Computed values

* orthorhombic SrTaNO₂ (space group Pmc2₁): PET-MAD-S 1.6 (machine-learned potential) bulk modulus 148 GPa